Formula; Case; Method; Remark; Stable charge with the Fermi level at the VBM of orthorhombic Hf0.5Zr0.5O2 [e]; Stable charge with the Fermi level at the CBM of orthorhombic Hf0.5Zr0.5O2 [e]
O vacancy with added 2 H near the interface of orthorhombic Hf0.5Zr0.5O2(100) on amorphous SiO2; 0.3 Å beyond interface 1, inside orthorhombic Hf0.5Zr0.5O2; hybrid DFT (HSE06); "one site in one model; shallow levels aren't counted; the passivant doesn't stay bonded at the defect"; 4; -2